{"formula": "4H-SiC", "case": "aluminum in an interstitial position, 4H polytype, charge +3, no free-carrier scattering, 1e20 defects/cm³, averaged over directions", "xc": "r2SCAN + T-matrix and Boltzmann transport", "remark": "this method missed its lab check on dopants that give free carriers; the defect's scattering is probably a little low", "lattice thermal conductivity at 300 K (free paths limited by boundaries to 20 nm) [W/(m K)]": 23.0, "lattice thermal conductivity at 300 K (free paths limited by boundaries to 100 nm) [W/(m K)]": 51.6, "lattice thermal conductivity at 300 K (free paths limited by boundaries to 1000 nm) [W/(m K)]": 120}